Simulation summary

Compound	Case	Method	Remark	Result
hydrogenated amorphous silicon carbonitride (a-SiCN:H, 21 at.% H, Si46N32C26H28 cell)	one CH4 molecule, at one cell's bottleneck, in a ring of 10 Si, 6 C and 4 N atoms, centred 1.82 Å from the nearest atom of the undisturbed glass, closest contact H to H 1.73 Å, at the transition state	r²SCAN+rVV10	the glass is a bond-switching model; for the intact gas, which may also react with the glass	harmonic vibrational frequency of the guest's 13th highest mode with the glass atoms frozen 240 cm⁻¹; harmonic vibrational frequency of the guest's 14th highest mode with the glass atoms frozen 210 cm⁻¹
ZrSiO4 in the amorphous state	one H2O molecule, at one cell's bottleneck, in a ring of 4 Zr, 3 Si and 7 O atoms, centred 1.6 Å from the nearest atom of the undisturbed glass, closest contact H to O 1.71 Å, at the transition state	r²SCAN+rVV10	a learned potential made the glass; for the intact gas, which may also react with the glass	harmonic vibrational frequency of the guest's 7th highest mode with the glass atoms frozen 360 cm⁻¹; harmonic vibrational frequency of the guest's 8th highest mode with the glass atoms frozen 220 cm⁻¹
amorphous As2Se3	one N2 molecule, at one cell's lowest site, centred 3.27 Å from the nearest atom of the undisturbed glass, closest contact N to Se 3.38 Å, at rest	r²SCAN+rVV10	a learned potential made the glass	highest harmonic normal-mode frequency of the gas species with the glass network fixed 2480 cm⁻¹; 2nd largest harmonic wavenumber of the guest species with the host immobilized 120 cm⁻¹; 3rd highest harmonic vibrational wavenumber of the guest in the rigid glass 100 cm⁻¹; harmonic vibrational frequency of the guest's 4th highest mode with the glass atoms frozen 60 cm⁻¹; harmonic vibrational frequency of the guest's 5th highest mode with the glass atoms frozen 50 cm⁻¹
SnO2 in the amorphous state	one H2O molecule, at one cell's bottleneck, in a ring of 5 Sn and 5 O atoms, centred 0.96 Å from the nearest atom of the undisturbed glass, closest contact H to O 1.33 Å, at the transition state	r²SCAN+rVV10	a learned potential made the glass; bonds of the glass change; for the intact gas, which may also react with the glass; the barrier is only a lower bound for its path	harmonic vibrational frequency of the guest's 7th highest mode with the glass atoms frozen 550 cm⁻¹; harmonic vibrational frequency of the guest's 8th highest mode with the glass atoms frozen 330 cm⁻¹
amorphous GeO2	one NH3 molecule, at one cell's bottleneck, in a ring of 11 Ge and 11 O atoms, centred 2.21 Å from the nearest atom of the undisturbed glass, closest contact H to O 1.84 Å, at the transition state	r²SCAN+rVV10	a learned potential made the glass; a lower path may be missing	highest harmonic normal-mode frequency of the gas species with the glass network fixed 3580 cm⁻¹; 2nd largest harmonic wavenumber of the guest species with the host immobilized 3530 cm⁻¹; 3rd highest harmonic vibrational wavenumber of the guest in the rigid glass 3440 cm⁻¹; harmonic vibrational frequency of the guest's 4th highest mode with the glass atoms frozen 1670 cm⁻¹; harmonic vibrational frequency of the guest's 5th highest mode with the glass atoms frozen 1610 cm⁻¹; harmonic vibrational frequency of the guest's 6th highest mode with the glass atoms frozen 1190 cm⁻¹
amorphous TiSi2O6	one NO molecule, at one cell's lowest site, centred 2.58 Å from the nearest atom of the undisturbed glass, closest contact N to Ti 2.45 Å, at rest	r²SCAN+rVV10	a learned potential made the glass; the search can miss sites where the gas takes an electron or reacts	highest harmonic normal-mode frequency of the gas species with the glass network fixed 1990 cm⁻¹; 2nd largest harmonic wavenumber of the guest species with the host immobilized 230 cm⁻¹; 3rd highest harmonic vibrational wavenumber of the guest in the rigid glass 220 cm⁻¹; harmonic vibrational frequency of the guest's 4th highest mode with the glass atoms frozen 180 cm⁻¹; harmonic vibrational frequency of the guest's 5th highest mode with the glass atoms frozen 140 cm⁻¹; harmonic vibrational frequency of the guest's 6th highest mode with the glass atoms frozen 110 cm⁻¹
amorphous Hf2Si2O5N2	one H2O molecule, at one cell's bottleneck, in a ring of 2 Hf, 4 Si, 1 N and 5 O atoms, centred 1.72 Å from the nearest atom of the undisturbed glass, closest contact H to O 1.38 Å, at the transition state	r²SCAN+rVV10	a learned potential made the glass; for the intact gas, which may also react with the glass	highest harmonic normal-mode frequency of the gas species with the glass network fixed 3260 cm⁻¹; 2nd largest harmonic wavenumber of the guest species with the host immobilized 3250 cm⁻¹; 3rd highest harmonic vibrational wavenumber of the guest in the rigid glass 1520 cm⁻¹; harmonic vibrational frequency of the guest's 4th highest mode with the glass atoms frozen 1020 cm⁻¹; harmonic vibrational frequency of the guest's 5th highest mode with the glass atoms frozen 740 cm⁻¹; harmonic vibrational frequency of the guest's 6th highest mode with the glass atoms frozen 600 cm⁻¹